First-principles data

harmonic transition-state theory on RPBE//rev-vdW-DF2 gives the reaction Ti(C6H6)2* → Ti(cyclo[CCHCHCHCHCH])(C6H6)* + H* on Si-terminated C54-TiSi2(111) precovered with 5.5 I per nm² (1.82 nm² cell) (remark: the barrier may be too low, as DFT didn't follow the whole path; may be too fast, as any rise to the separated fragments isn't counted; the reactant is unbound in this method, so this means little) a base-10 logarithm of the forward reaction rate constant in s⁻¹ at 200 °C of -4.7, a base-10 logarithm of the forward reaction rate constant in s⁻¹ at 300 °C of -1.8 and a base-10 logarithm of the forward reaction rate constant in s⁻¹ at 400 °C of 0.3.
harmonic transition-state theory on r2SCAN+rVV10//rev-vdW-DF2 predicts that Ru(CO)5* → Ru(CO)4* + CO* on NH-precovered Ru(0001) (7.5 NH/nm²) (1.59 nm² cell) (remark: the same calculation in rev-vdW-DF2 missed its lab check on clean surfaces' barriers; a ligand is bound by another atom than usual; an adsorbed state may be short-lived; it may split as it lands; the layer has a lower arrangement that the search missed; may be too fast, as any rise to the separated fragments isn't counted) has a base-10 logarithm of the forward reaction rate constant in s⁻¹ at 200 °C of 11.8, a base-10 logarithm of the forward reaction rate constant in s⁻¹ at 300 °C of 12.0 and a base-10 logarithm of the forward reaction rate constant in s⁻¹ at 400 °C of 12.1.
harmonic transition-state theory on r2SCAN+rVV10//rev-vdW-DF2 gives the reaction AlH(N(CH3)3)* → AlH* + N(CH3)3* on Al-terminated D023-ZrAl3(110) (remark: the same calculation in rev-vdW-DF2 missed its lab check on barriers) a base-10 logarithm of the forward reaction rate constant in s⁻¹ at 200 °C of 5.4, a base-10 logarithm of the forward reaction rate constant in s⁻¹ at 300 °C of 6.9, a base-10 logarithm of the forward reaction rate constant in s⁻¹ at 400 °C of 7.9 and a 300 °C reverse rate constant per site at unit coverages, log10(k/s⁻¹) of 5.3.
harmonic transition-state theory on optB88-vdW//rev-vdW-DF2 predicts that the Langmuir–Hinshelwood step cyclo[C(CHCHO)CHCHCHCH](a) + O(a) → cyclo[C(CHCO)CHCHCHCH](a) + OH(a) over Rh(100) (remark: the same calculation in rev-vdW-DF2 missed its lab check on barriers) has a log10 of the forward rate constant in site⁻¹ s⁻¹ at 200 °C and unit coverages of 1.7, a log10 of the forward rate constant in site⁻¹ s⁻¹ at 300 °C and unit coverages of 3.6, a log10 of the forward rate constant in site⁻¹ s⁻¹ at 400 °C and unit coverages of 4.9 and a 300 °C reverse rate constant per site at unit coverages, log10(k/s⁻¹) of 3.3.
harmonic transition-state theory on optB88-vdW//rev-vdW-DF2 predicts that the reaction Al(EtCp)I* → Al(EtCp)* + I* on Al-terminated Ni2Al3(10-11) (remark: the same calculation in rev-vdW-DF2 missed its lab check on barriers) has a base-10 logarithm of the forward reaction rate constant in s⁻¹ at 200 °C of 11.4, a base-10 logarithm of the forward reaction rate constant in s⁻¹ at 300 °C of 11.6, a base-10 logarithm of the forward reaction rate constant in s⁻¹ at 400 °C of 11.7 and a 300 °C reverse rate constant per site at unit coverages, log10(k/s⁻¹) of 8.9.
harmonic transition-state theory on r2SCAN+rVV10//rev-vdW-DF2 gives the reaction IrCp(CO)2* → IrCp(CO)* + CO* on Ir(111) precovered with 7.4 O per nm² (1.61 nm² cell) (remark: the same calculation in rev-vdW-DF2 missed its lab check on clean surfaces' barriers; may be too fast, as any rise to the separated fragments isn't counted) a base-10 logarithm of the forward reaction rate constant in s⁻¹ at 200 °C of 11.9, a base-10 logarithm of the forward reaction rate constant in s⁻¹ at 300 °C of 12.0, a base-10 logarithm of the forward reaction rate constant in s⁻¹ at 400 °C of 12.0 and a log10 of the reactive sticking coefficient at 300 °C, neglecting site blocking by the layer of 0.0.
harmonic transition-state theory on RPBE//rev-vdW-DF2 gives the reaction Mo(PhMe)2* → Mo(PhMe)* + PhMe* on Mo(110) precovered with 9.1 H per nm² (1.75 nm² cell) (remark: the path may rise further; only an estimate, as no saddle converged; may be too fast, as any rise to the separated fragments isn't counted; the reactant is unbound in this method, so this means little) a base-10 logarithm of the forward reaction rate constant in s⁻¹ at 200 °C of 5.0, a base-10 logarithm of the forward reaction rate constant in s⁻¹ at 300 °C of 6.2 and a base-10 logarithm of the forward reaction rate constant in s⁻¹ at 400 °C of 7.1.
harmonic transition-state theory on optB88-vdW//rev-vdW-DF2 predicts that dissociation of adsorbed SiClOC(CH3)(CHC(CH3)(O)) into adsorbed SiOC(CH3)(CHC(CH3)(O)) and an adsorbed Cl atom on the Co/Si-terminated (110) surface of CoSi2 (remark: the same calculation in rev-vdW-DF2 missed its lab check on barriers) has a base-10 logarithm of the forward reaction rate constant in s⁻¹ at 200 °C of 4.4, a base-10 logarithm of the forward reaction rate constant in s⁻¹ at 300 °C of 5.9, a base-10 logarithm of the forward reaction rate constant in s⁻¹ at 400 °C of 6.9 and a 300 °C reverse rate constant per site at unit coverages, log10(k/s⁻¹) of 10.6.